{"formula": "Ac2Sn2O7", "sg": "Fd-3m", "case": "temperature: 300, grain: 20", "xc": "Boltzmann equation in r2SCAN", "average lattice thermal conductivity at 300 K from the Boltzmann transport equation with r2SCAN [W m⁻¹ K⁻¹]": 6.82, "lowest directional κL at 300 K (r2SCAN, phonon BTE) [W m⁻¹ K⁻¹]": 6.82, "ratio of largest to smallest principal lattice thermal conductivity at 300 K from the phonon Boltzmann equation at the r²SCAN level": 1.00, "r2SCAN BTE mode-averaged phonon linewidth normalized by frequency at 300 K [%]": 1.91, "ratio of coherence conductivity κc to total lattice thermal conductivity κL at 300 K (BTE with the r2SCAN functional) [%]": 6.32, "mean phonon thermal conductivity κph at 300 K and 20 nm grain size calculated with the r2SCAN functional [W m⁻¹ K⁻¹]": 2.4}